RuO2I⁺ → RuO2⁺ + I (gas phase)
functional: ωB97M-V//ωB97X-D3(BJ)
remark: not checked against measurements; includes a large, rough spin-orbit shift; a ground state's spin is unsure
dissociation energy at 0 K: 2.12 eV

gas-phase fragmentation of the Hf(GeH3)Cl3⁻ anion to Hf(GeH3)Cl2⁻ and atomic chlorine
functional: ωB97M-V//ωB97X-D3(BJ)
remark: not checked against measurements; a ground state's spin is unsure; spin-contaminated
dissociation energy at 0 K: 5.42 eV

gas-phase dissociation SnCl4(NMe3)⁻ → SnCl3(NMe3)⁻ (as loosely held pieces) + Cl
functional: ωB97M-V//ωB97X-D3(BJ)
remark: not checked against measurements
dissociation energy at 0 K: 2.14 eV

gas-phase dissociation AlCl2(OPh)⁻ → AlCl2⁻ + OPh
functional: ωB97M-V//ωB97X-D3(BJ)
remark: not checked against measurements
dissociation energy at 0 K: 2.86 eV